Computed values

phenacite-type germanium nitride, +2.4% [1-100]/[11-20] shear strain / DFT (r2SCAN) / effective mass of electrons: 0.25 m0
InAl₃PSb₃ in No. 160 / DFT-PBEsol (remark: doubtful: the gap is so narrow that the bands may be inverted) / effective mass of electrons: 0.07 m0
In₄Al₃As₄P₃ in No. 160, at p = 3 GPa / DFT-PBEsol / effective mass of electrons: 0.07 m0
La2CCl2 in P-3m1 / r2SCAN+D3(BJ) / effective mass of electrons: 0.59 m0
In₄AlP₂As₃ in No. 160 / DFT (LDA) (remark: doubtful: the gap is so narrow that the bands may be inverted) / effective mass of electrons: 0.03 m0
cubic cesium lead chloride / DFT-PBEsol / effective mass of electrons: 0.24 m0
BiGa₂AlN₄ in No. 82 / DFT-PBEsol / effective mass of electrons: 0.54 m0
C6H12N2Te4Sn in C2/c / hybrid DFT (HSE06) / effective mass of electrons: 1.64 m0
CFN in No. 44, at p = 3 GPa / r2SCAN+D3(BJ) / effective mass of electrons: 0.80 m0
cubic barium zirconate in No. 221 / GLLB-SC / effective mass of electrons: 0.58 m0
Ti₃Pt₂NiSi₃ in No. 156, -2% strain applied along the [11-20] axis / DFT (r2SCAN) (remark: doubtful) / effective mass of electrons: 2.04 m0
carbon diselenide in No. 136, +2.25% [110]/[001] shear strain / HSE06+D3 / effective mass of electrons: 1.23 m0
Cd₃SSe₂ in No. 156 / AM05 / effective mass of electrons: 0.08 m0
Mg₃SnSe₂Te₂ in No. 160, -2.4% equibiaxial strain in (11-20) / DFT (r2SCAN) / effective mass of electrons: 0.26 m0
scandium oxide in No. 61, +1.2% equibiaxial strain in (100) / DFT-PBEsol / effective mass of electrons: 2.40 m0
BaSi₇P₁₀ in No. 1 / DFT-PBEsol / effective mass of electrons: 0.33 m0
OF2 in Pnma, at 4 GPa / r2SCAN+D3(BJ) (remark: doubtful) / effective mass of electrons: 1.62 m0
Ba₃CdO₄ in No. 65 / TPSS / effective mass of electrons: 0.34 m0
C₁₀H₁₀Ru in No. 62 / LAK / effective mass of electrons: 1.19 m0
InSeBr in P3m1 / HSEsol / effective mass of electrons: 0.20 m0
C₅H₅FBrN in No. 11, at p = 6 GPa / r2SCAN+D3(BJ) / effective mass of electrons: 1.22 m0
Mg₂CdZnO₄ in No. 156, biaxially strained by +2.4% in the (0001) plane, cell otherwise fixed / DFT (r2SCAN) / effective mass of electrons: 0.29 m0
C14H12Br4 in P-1, at 0.5 GPa / r2SCAN+D3(BJ)-ATM / effective mass of electrons: 0.98 m0
TaNbI6Br2 in C2, -1.5% uniaxial strain along [010] / r2SCAN+D3(BJ) / effective mass of electrons: 1.35 m0